RbCd4As3 (R-3m) by r2SCAN → D(E) averaged from about 0.4 eV below to about 0.4 eV above EF 0.037 states/eV per atom
α-Ca by r2SCAN+D3(BJ) → D(E) averaged from about 0.4 eV below to about 0.4 eV above EF 1.041 states/eV per atom
ReMoS4, two-dimensional crystal by PW91 → D(E) averaged from about 0.4 eV below to about 0.4 eV above EF 0.456 states/eV per atom
trigonal AlB2As2P (P3m1, No. 156) by rSCAN → D(E) averaged from about 0.4 eV below to about 0.4 eV above EF 0.087 states/eV per atom